Simulation summary

| Formula | Method | Remark | Result |
|---|---|---|---|
| Ga0.9Nb0.1O1.6 deposited on GaN | dielectric-dependent PBE0 | a learned potential made the glass | calculated E_g of the dielectric 5.134 eV |
| Au5Sn contact on 6H-SiC(0001) | r²SCAN | - | interfacial energy per unit area (γ_int) 1.23 J/m2 |